First-principles data

We ran r2SCAN+rVV10 on cubic RuO₄ and found that its magnetic moment is 0.00 Bohr magnetons per atom.